Computed values

r2SCAN on HSE06 geometries run on m-zirconia, complex formed by a germanium-for-zirconium substitution and a strontium-for-zirconium substitution, charge -1, spin 1/2, about C1 symmetry, nucleus: Sr with 7 O at 2.29 to 2.57 Å, part of the defect, 4.45 Å from the atom with the most spin (remark: this charge is never the stable one) finished: Voronoi spin population of the atom = 0.008 electrons
RPBE on r2SCAN+rVV10 geometries run on single Pb atom on free-standing ML 1T-PtS2 with a top-bottom S vacancy pair at the shortest possible separation (remark: the same calculation in r2SCAN+rVV10 missed its lab check; the empty opening is metastable) finished: relative energy of the deepest site (zero: adatom on pristine sheet) = -1.95 eV, energy at the through-sheet saddle point with respect to an adatom on the defect-free sheet = 0.33 eV
DFT-r2SCAN run on MoN [Pnma], O migration by the interstitial mechanism, at rest O takes a site of N and pushes that atom out, at the highest saddle for diffusion along [010], O next to 2 Mo and 2 N finished: q_Bader(O) = -1.04 e, V_Bader(O) = 8.1 Å^3
HISS run on (V_O + S) complex near the interface of a HfO2/SiO2 stack on a Si(001) substrate, 0.1 Å into amorphous SiO2 from interface 1, the upper Si(001) face against SiO2 (remark: one site in one model; includes a wider rearrangement of the stack; not checked against measurements) finished: passivation reaction energy (negative if exothermic) exchanging atoms with orthorhombic S8 (Fermi level at mid-gap of Si) = -1.08 eV, passivation ΔE (exothermic negative) for reaction with H2S giving off H2, Fermi level at gap center of silicon = -0.59 eV